oxygen vacancy near the a-HfO2/a-Al2O3 interface, 0.9 Å into the amorphous HfO2 from interface 1, total charge +2, reaction: H in the O vacancy + H on a nearby anion → the vacancy + H2 | DFT (r2SCAN) (remark: one path at one site in one model; may include a change elsewhere in the stack; the products have a lower arrangement; only H's modes are counted, with one too many at the saddle; not checked against measurements) | ΔE_ZPE‡ (forward, H): -0.104 eV | zero-point energy correction to the forward activation energy, with deuterium: -0.073 eV | zero-point shift of the backward barrier, protium: -0.021 eV | ΔE_ZPE,rev (D): -0.015 eV | change in reaction energy due to zero-point energy, for hydrogen: -0.083 eV | ZPE correction to ΔE_rxn with D in place of H: -0.058 eV
an O vacancy near the interface of monoclinic ZrO2(001) on amorphous SiO2, 0.7 Å into the monoclinic ZrO2 from interface 1, total charge +1, reaction: H in the O vacancy → the vacancy + H on a nearby anion | DFT (r2SCAN) (remark: one path at one site in one model; a doubtful saddle; no saddle lies above both ends; only H's modes are counted; not checked against measurements) | ΔE_ZPE‡ (forward, H): 0.030 eV | zero-point energy correction to the forward activation energy, with deuterium: 0.021 eV | zero-point shift of the backward barrier, protium: 0.000 eV | ΔE_ZPE,rev (D): 0.000 eV | change in reaction energy due to zero-point energy, for hydrogen: 0.030 eV | ZPE correction to ΔE_rxn with D in place of H: 0.021 eV
ordinary Hf–O bond in the vicinity of the interface of amorphous HfO2 on amorphous In3GaZn2O8, 0.8 Å into the amorphous HfO2 from interface 1, total charge 0, reaction: Hf-O + H2 → Hf-H + H-O | DFT (r2SCAN) (remark: one path at one site in one model; only H's modes are counted, with one too many at the saddle; not checked against measurements) | ΔE_ZPE‡ (forward, H): -0.063 eV | zero-point energy correction to the forward activation energy, with deuterium: -0.044 eV | zero-point shift of the backward barrier, protium: -0.116 eV | ΔE_ZPE,rev (D): -0.082 eV | change in reaction energy due to zero-point energy, for hydrogen: 0.054 eV | ZPE correction to ΔE_rxn with D in place of H: 0.038 eV
a Si dangling bond (backed by three Si) near the interface of HfO2 on Si(001), 0.7 Å into the Si from interface 2, the lower (001) face of Si against HfO2, total charge 0, reaction: Si• + H2 → Si-H + H | DFT (r2SCAN) (remark: one path at one site in one model; the released atom ends up bonded, not free; only H's modes are counted; the same calculation in HSE06 missed its lab check) | ΔE_ZPE‡ (forward, H): -0.094 eV | zero-point energy correction to the forward activation energy, with deuterium: -0.067 eV | zero-point shift of the backward barrier, protium: -0.124 eV | ΔE_ZPE,rev (D): -0.088 eV | change in reaction energy due to zero-point energy, for hydrogen: 0.030 eV | ZPE correction to ΔE_rxn with D in place of H: 0.021 eV
ordinary Al–O bond in the vicinity of the interface of amorphous Al2O3 on amorphous In3GaZn2O8, 0.0 Å into the amorphous Al2O3 from interface 1, total charge 0, reaction: among the atoms of Al-O + HF, a step that breaks Zn-O, Zn-O, O-H, O-Al and Al-O and forms Ga-O, Zn-O, Zn-O, Zn-O, O-H and Al-O | DFT (r2SCAN) (remark: one path at one site in one model; a more direct path may be much lower; may include a change elsewhere in the stack; only H's modes are counted; not checked against measurements) | ΔE_ZPE‡ (forward, H): -0.125 eV | zero-point energy correction to the forward activation energy, with deuterium: -0.089 eV | zero-point shift of the backward barrier, protium: -0.129 eV | ΔE_ZPE,rev (D): -0.092 eV | change in reaction energy due to zero-point energy, for hydrogen: 0.004 eV | ZPE correction to ΔE_rxn with D in place of H: 0.003 eV
a Si dangling bond (backed by two C and one N) near the interface of nitrided SiO2 on 4H-SiC(11-20), 0.6 Å into the 4H-SiC from interface 1, total charge 0, reaction: Si-H → H in one of that atom's back bonds | DFT (r2SCAN) (remark: one path at one site in one model; the bonds that change differ from those named; only H's modes are counted; the same calculation in HSE06 missed its lab check) | ΔE_ZPE‡ (forward, H): -0.056 eV | zero-point energy correction to the forward activation energy, with deuterium: -0.040 eV | zero-point shift of the backward barrier, protium: -0.086 eV | ΔE_ZPE,rev (D): -0.061 eV | change in reaction energy due to zero-point energy, for hydrogen: 0.030 eV | ZPE correction to ΔE_rxn with D in place of H: 0.021 eV
intact Zn–O bond close to the interface between amorphous SiO2 and the amorphous InGaZnO4 beneath it (model 2), 0.1 Å into the amorphous SiO2 from interface 1, total charge 0, reaction: Zn-O + H2 → Zn-H + H-O | DFT (r2SCAN) (remark: one path at one site in one model; may include a change elsewhere in the stack; only H's modes are counted; not checked against measurements) | ΔE_ZPE‡ (forward, H): -0.007 eV | zero-point energy correction to the forward activation energy, with deuterium: -0.005 eV | zero-point shift of the backward barrier, protium: -0.138 eV | ΔE_ZPE,rev (D): -0.098 eV | change in reaction energy due to zero-point energy, for hydrogen: 0.132 eV | ZPE correction to ΔE_rxn with D in place of H: 0.093 eV
oxygen vacancy near the a-HfO2/a-InGaZn4O7 interface, 2.9 Å into the amorphous InGaZn4O7 from interface 2, total charge +2, reaction: H in the O vacancy + H on a nearby anion → the vacancy + H2 | DFT (r2SCAN) (remark: one path at one site in one model; the reactants have a lower arrangement; only H's modes are counted; not checked against measurements) | ΔE_ZPE‡ (forward, H): -0.131 eV | zero-point energy correction to the forward activation energy, with deuterium: -0.093 eV | zero-point shift of the backward barrier, protium: -0.032 eV | ΔE_ZPE,rev (D): -0.023 eV | change in reaction energy due to zero-point energy, for hydrogen: -0.099 eV | ZPE correction to ΔE_rxn with D in place of H: -0.070 eV
regular Si-Si bond site in the near-interface region of Si(001) with a nitrided SiO2 dielectric, 1.2 Å into the Si from interface 1, total charge 0, reaction: Si-Si + H2S → Si-SH + H-Si | DFT (r2SCAN) (remark: one path at one site in one model; only H's modes are counted; not checked against measurements) | ΔE_ZPE‡ (forward, H): -0.088 eV | zero-point energy correction to the forward activation energy, with deuterium: -0.062 eV | zero-point shift of the backward barrier, protium: -0.060 eV | ΔE_ZPE,rev (D): -0.043 eV | change in reaction energy due to zero-point energy, for hydrogen: -0.027 eV | ZPE correction to ΔE_rxn with D in place of H: -0.019 eV
Ga dangling bond back-bonded to three N atoms near the interface of Si3N4 on the polar faces of GaN, 0.6 Å into the GaN from interface 1, the Ga face, (0001), of GaN against Si3N4, total charge 0, reaction: Ga• + H2 → Ga-H + H | DFT (r2SCAN) (remark: one path at one site in one model; the released atom ends up bonded, not free; the H2 is bound to the site; only H's modes are counted; not checked against measurements) | ΔE_ZPE‡ (forward, H): -0.107 eV | zero-point energy correction to the forward activation energy, with deuterium: -0.075 eV | zero-point shift of the backward barrier, protium: -0.207 eV | ΔE_ZPE,rev (D): -0.146 eV | change in reaction energy due to zero-point energy, for hydrogen: 0.100 eV | ZPE correction to ΔE_rxn with D in place of H: 0.071 eV
Si₂Ge≡Ge• centre near the SiO2/relaxed Si0.75Ge0.25(001) interface, 0.9 Å into the Si0.75Ge0.25 from interface 1, total charge +1, reaction: Ge-H + H in a bond of the channel → bare Ge + H2 | DFT (r2SCAN) (remark: one path at one site in one model; only H's modes are counted; the same calculation in HSE06 missed its lab check) | ΔE_ZPE‡ (forward, H): -0.133 eV | zero-point energy correction to the forward activation energy, with deuterium: -0.094 eV | zero-point shift of the backward barrier, protium: -0.101 eV | ΔE_ZPE,rev (D): -0.071 eV | change in reaction energy due to zero-point energy, for hydrogen: -0.032 eV | ZPE correction to ΔE_rxn with D in place of H: -0.023 eV
Ge dangling bond back-bonded to three O atoms near the GeO2/Ge(001) interface, 3.7 Å into the amorphous GeO2 from interface 2, total charge 0, reaction: Ge-H → bare Ge + H on a nearby anion | DFT (r2SCAN) (remark: one path at one site in one model; only H's modes are counted; not checked against measurements) | ΔE_ZPE‡ (forward, H): -0.091 eV | zero-point energy correction to the forward activation energy, with deuterium: -0.064 eV | zero-point shift of the backward barrier, protium: -0.134 eV | ΔE_ZPE,rev (D): -0.095 eV | change in reaction energy due to zero-point energy, for hydrogen: 0.044 eV | ZPE correction to ΔE_rxn with D in place of H: 0.031 eV